Computed values

Fm-3m Ag(111) on P-3m1 SrMg2As2(0001) | r2SCAN+rVV10 | shortest interatomic distance across the interface 2.68 Å | potential step due to the interface dipole 1.21 eV